Formula; System; Functional; V/N_cation [Å³]
orthorhombic antipolar Hf0.5Zr0.5O2 (space group No. 61, Pbca) containing carbon on 6.25% of its cation sites; stress-free, one quasi-random Hf15Zr15C2O64 cell; r2SCAN+rVV10; 33.33
non-polar orthorhombic (Pbcn) HfO2 with Al on 6.25% of the cation sites and Nb on 6.25% of the cation sites; stress-free, one quasi-random Hf28Al2Nb2O64 cell; r2SCAN+rVV10; 35.60